Simulation summary

When the F-43m BAs host with tin incorporated at 1.56% of the boron lattice positions (5.7×10²⁰ cm⁻³) (periodic array of neutral dopants, at the undoped r2SCAN lattice, no spin-orbit coupling) is calculated with HSE06 on r2SCAN geometries (remark: not checked against measurements), the Fermi level above the conduction band edge (undoped host with as many electrons in jellium) is 0.206 eV.

When aluminum-doped cubic ZnS (space group F-43m), 3.12% Zn-site substitution, 8.0×10²⁰ cm⁻³ (periodic array of neutral dopants, at the undoped r2SCAN lattice, no spin-orbit coupling) is calculated with r²SCAN (remark: not checked against measurements), the Fermi level above the conduction band edge (undoped host with as many electrons in rigid bands) is 1.010 eV and the density of states at the Fermi level (undoped host with as many electrons in rigid bands) is 2.2e+21 per eV per cm³.

We ran LAK on r2SCAN geometries on Al:MgZnO2 (Pmc2₁) at [Al] = 6.6×10²⁰ cm⁻³, i.e. 3.12% of the Mg sites (ordered alloy, periodic array of neutral dopants, at the undoped r2SCAN lattice, no spin-orbit coupling) (remark: not checked against measurements) and found that its Fermi level above the conduction band edge is 0.735 eV.

When Zn2SnO4 (P4122) with Ti/(Ti+Zn) = 3.12% (7.7×10²⁰ cm⁻³) (periodic array of neutral dopants, site beside 6 O, at the undoped r2SCAN lattice, no spin-orbit coupling) is calculated with r²SCAN (remark: not checked against measurements), the Fermi level above the conduction band edge (undoped host with as many electrons in jellium) is 0.969 eV.